Simulation summary

Ba2O9Ta5 (P4/mmm), neutral Ba-site vacancy, calculated in a cell of 32 atoms / PBEsol / density of states within about 0.4 eV of the Fermi level 0.208 states/eV per atom
KMnTe2 (I-4m2), (100) face, 6.4 Å thick film / vdW-DF-C09 / density of states within about 0.2 eV of the Fermi level 0.497 states/eV per atom / largest spin moment on one atom 4.439 μB
AlBi2O6Sc (P2_1/c), (010) face, 11.2 Å thick film / PBEsol / mean distance to the nearest neighbour 1.996 Å / distance between the film's outermost nuclei 10.40 Å / shortest distance between two atoms 1.801 Å
CdPbSTe (Pmm2), neutral Cd antisite on the Te site (next to 2 Cd and 4 Pb), 32-atom cell, chemical potentials of the pure elements / LDA (remark: doubtful: it includes the strain energy of another functional's geometry) / defect formation energy 1.2 eV
Ir2Zr (I4_1/amd), (001) face, 6.2 Å thick film / HSE06 / calculated band gap 0.0 eV; vs experiment: bulk Ir2Zr (Laves, Fd-3m): band gap = 0 eV (a metal, no gap)
Cu3Sn (I4/mmm), (100) face, 9.6 Å thick film / PBEsol / density of states within about 0.2 eV of the Fermi level 0.314 states/eV per atom
VIr3 (Pm-3m) / HISS / density of states within about 0.4 eV of the Fermi level 0.327 states/eV per atom
La3Au2As4 (C2/m) / PBEsol / density of states within about 0.2 eV of the Fermi level 0.331 states/eV per atom / shear modulus (Hill average) 29.58 GPa / Young's modulus (Hill average) 78.73 GPa / Poisson's ratio (Hill average) 0.331 / longitudinal speed of sound in a polycrystal 3.693 km/s / transverse speed of sound in a polycrystal 1.857 km/s